Crystal  Symmetry  Case  Theory  Remark  Result
Mg4Zn3O7  Imm2  (010)-plane biaxial strain: +1%  MACE-MPA-0+D3(BJ) (machine-learned potential)  -  energy relative to the unstrained cell 1.670 meV/atom; mean in-plane stress, positive in tension 2.715 GPa
Sc2GaAlO6  P-6m2  (10-10)-plane biaxial strain: +1.5%  MACE-MPA-0 (machine-learned potential)  -  energy relative to the unstrained cell 4.153 meV/atom; mean in-plane stress, positive in tension 3.996 GPa
ZnAl2O4 spinel  Fd-3m  (001)-plane biaxial strain: +1.2%  rigid-ion Morse (force field)  -  energy relative to the unstrained cell 1.848 meV/atom; mean in-plane stress, positive in tension 2.613 GPa
cubic SrSnO3  Pm-3m  +2% uniaxial strain along [111]  DFT-PBE  -  energy relative to the unstrained cell 3.259 meV/atom; uniaxial stress, positive in tension 3.907 GPa
Ba4InNbO8  C2/m  +3% biaxial strain in (100), no Poisson relaxation  DFT-PBE  -  energy relative to the unstrained cell 18.11 meV/atom; mean in-plane stress, positive in tension 5.526 GPa
SnPbZr2O6  Pmm2  uniaxially strained by +0.75% along [010]  SevenNet-l3i5 (machine-learned potential)  -  energy relative to the unstrained cell 0.373 meV/atom; uniaxial stress, positive in tension 1.057 GPa
2H delafossite CuAlO2  -  (0001)-plane biaxial strain: -1.2%  PBEsol+D3(BJ)  -  energy relative to the unstrained cell 3.263 meV/atom; mean in-plane stress, positive in tension -4.599 GPa
WMoN2  P-3m1  +2% biaxial strain in the (0001) plane  DFT-PBE  doubtful  energy relative to the unstrained cell 15.53 meV/atom
Ga6N5P  Cm  (001)-plane biaxial strain: +1%  GFN1-xTB (tight binding)  -  energy relative to the unstrained cell 1.391 meV/atom; mean in-plane stress, positive in tension 1.515 GPa
SnSi5  P21/m  -2% biaxial strain in the (001) plane  r2SCAN+rVV10  -  energy relative to the unstrained cell 10.42 meV/atom; mean in-plane stress, positive in tension -3.835 GPa
Cs2SnGeBr3Cl3  Pmmm  +3% biaxial strain in the (001) plane, other dimensions held  PET-OMAD-S+D3(BJ) (machine-learned potential)  -  energy relative to the unstrained cell 11.40 meV/atom; mean in-plane stress, positive in tension 1.762 GPa
Mn6AuGaC2  P4/mmm  +1% biaxial strain in (100), no Poisson relaxation  SevenNet-l3i5 (machine-learned potential)  -  energy relative to the unstrained cell 2.877 meV/atom; mean in-plane stress, positive in tension 3.753 GPa
CdMgGa4O8  F-43m  (001)-plane biaxial strain: +2%  GFN1-xTB (tight binding)  -  energy relative to the unstrained cell 2.182 meV/atom; mean in-plane stress, positive in tension 1.469 GPa
PtH4  I41md  +2% biaxial strain in (001), no Poisson relaxation  PET-OMAD-S (machine-learned potential)  -  energy relative to the unstrained cell 2.314 meV/atom; mean in-plane stress, positive in tension 2.215 GPa
PtNiS2  Pmmm  (001)-plane biaxial strain: +1.5%  DFT-PBE  -  energy relative to the unstrained cell 3.579 meV/atom; mean in-plane stress, positive in tension 2.180 GPa
orthorhombic BaTiO3  -  (001)-plane biaxial strain: -0.8%  PET-MAD-S 1.6+D3(BJ) (machine-learned potential)  -  energy relative to the unstrained cell 1.791 meV/atom; mean in-plane stress, positive in tension -2.850 GPa
ScTaCl8  P2  [010], [100] shear strain component = +4.5%  PBE+D3(BJ)  -  energy relative to the unstrained cell 1.713 meV/atom; shear stress 0.463 GPa
Ga2Al4As3Sb3  Cm  +1.5% biaxial strain in (100), no Poisson relaxation  DFT-PBEsol  -  energy relative to the unstrained cell 4.662 meV/atom; mean in-plane stress, positive in tension 1.926 GPa
Cu3Ti-type Cu3Sn  -  (001)-plane biaxial strain: +1.2%  DFT-PBEsol  doubtful  energy relative to the unstrained cell 1.763 meV/atom
wurtzite CdS  P63mc  uniaxially strained by +2.4% along [0001]  DFT-PBEsol  -  energy relative to the unstrained cell 2.962 meV/atom; uniaxial stress, positive in tension 1.654 GPa
MgZnO2  P3m1  uniaxially strained by -0.5% along [1-100]  PET-OMAD-S (machine-learned potential)  -  energy relative to the unstrained cell 0.107 meV/atom; uniaxial stress, positive in tension -0.574 GPa
PbCd5S3Se3  Cm  [100], [010] shear strain component = +1.5%  DFT-PBEsol  -  energy relative to the unstrained cell 0.104 meV/atom; shear stress 0.077 GPa
ZrTiN2  P2/m  uniaxially strained by +2.4% along [001]  MACE-MPA-0 (machine-learned potential)  -  energy relative to the unstrained cell 5.560 meV/atom; uniaxial stress, positive in tension 6.833 GPa
WMoS4  R3m  (0001)-plane biaxial strain: +2%  PET-OMat-S+D3(BJ) (machine-learned potential)  -  energy relative to the unstrained cell 11.46 meV/atom; mean in-plane stress, positive in tension 5.098 GPa